Calculated properties

According to WC, CrCsSe$_{2}$ in R$\bar{3}$m has a K$_{0}$ of 49 GPa.
At the DFT (PBEsol) level, ScAuGa in P-62m shows a K$_{0}$ of 117 GPa.